Simulation summary

crystal  symmetry  functional  pressure derivative of the band gap [meV/GPa]  calculated change in band gap per unit volumetric strain [eV]  calculated V(∂E_g^dir/∂V) [eV]  K [GPa]
monoclinic Cu₂HgSiTeS₃  Cm  r2SCAN  37.0  -2.55  -2.45  68.7